Formula & Space group & System & Functional & Remark & Overall reaction energy, normalised to the number of atoms removed [eV] \\
\hline
bulk LaCl$_{3}$ crystal & P63/m & etch reaction LaCl3(s) + 3 HNMe2(g) → La(NMe2)3(g) + 3 HCl(g) & HSE06-D3(BJ)//r2SCAN+rVV10 & only r2SCAN+rVV10 has a lab check's verdict & 8.05 \\